Formula  Symmetry  Functional  Remark  Average H$_{2}$ desorption energy for complete release (RPA) [eV per molecule]
LiCaH  P4/nmm  the RPA on a reaction (on r2SCAN's orbitals, with some energies from r2SCAN)  from its rivals  1.79
LiFeAlH6  P63  the RPA on a reaction (on r2SCAN's orbitals)  -  0.41